DFT results

Mn2RhAu [Pmmm] by r²SCAN → manganese 3d density of states at the Fermi energy per eV per manganese atom 0.066, rhodium 4d density of states at the Fermi energy per eV per rhodium atom 0.12, gold 5d density of states at the Fermi energy per eV per gold atom 0.019